Q: What does DFT-LDA give for MnPt4Cd3 in Pmmm (on the lattice of MnPt4Zn3)?
A: The electronic density of states near the Fermi level (within about 0.2 eV) is 0.274 states/eV per atom, the spin polarization near the Fermi level is -8.08 % and the largest local magnetic moment (spin contribution) is 3.607 Bohr magnetons.

Q: What does r2SCAN meta-GGA give for S₆Se₂Sn₃Ti in C2 (external pressure of 1.5 GPa)?
A: The a is 12.49 Å, the b is 7.315 Å, the c-axis length is 7.306 Å, the crystal density is 4.538 g cm⁻³, the nearest-neighbor distance averaged over all atoms is 2.510 Å and the distance from sulfur to the closest atom in its first coordination shell is 2.387 Å.